K2Sb2HfS6(10-10) (P-3), 5.9 Å thick by DFT (PBEsol) -> average nearest-neighbor distance ⟨dNN⟩ 2.610 Å, vertical distance between the film's topmost and bottommost nuclei 4.503 Å, min. internuclear distance 2.480 Å